First-principles data

Ca3BN4 [P4/mmm] | r²SCAN | lowest optical vibration at Γ 67 cm⁻¹ | highest vibration at Γ, without the longitudinal shift 1750 cm⁻¹